| compound | case | method | remark | common logarithm of the rate constant in s⁻¹ for the adsorbed reactant to cross the barrier at 100 °C | common logarithm of the rate constant in s⁻¹ for the adsorbed reactant to cross the barrier at 200 °C | common logarithm of the rate constant in s⁻¹ for the adsorbed reactant to cross the barrier at 300 °C | common logarithm of the rate constant in s⁻¹ for the adsorbed reactant to cross the barrier at 400 °C |
|---|---|---|---|---|---|---|---|
| hydroxylated (101) surface of α-cristobalite SiO2, 4.9 OH nm⁻², all single silanols | reaction O-Zr(NEtMe)3* + O3 → O-Zr(NEtMe)2(NMeCHMe-OOOH)* (oxidant's insertion; following O-H* + Zr(NEtMe)4 → O-Zr(NEtMe)3* + HNEtMe; the grafted Zr is bonded to one O and one OH of the surface), 1.63 nm² cell | transition-state theory on rev-vdW-DF2//r2SCAN+rVV10 | not checked against measurements; a higher saddle may lie on the way; a spin crossing wasn't calculated; an electron probably moves on adsorption; its electronic state is in doubt; one determinant describes ozone poorly; the surface has already gained unpaired spins | 10.5 | 11.1 | 11.4 | 11.7 |